First-principles data

Ca₃NiGe₃ (No. 12)
functional: DFT-r2SCAN
formation energy per atom: -0.68 eV/atom

Ba₁₁Cd₆Sb₁₂ (No. 12)
functional: r2SCAN+rVV10
formation energy per atom: -1.04 eV/atom

AsSeS (No. 12)
functional: r2SCAN+rVV10
formation energy per atom: -0.03 eV/atom

Ba₁₀GdY₄Cu₁₅O₃₅ (No. 47)
functional: DFT-r2SCAN
formation energy per atom: -2.05 eV/atom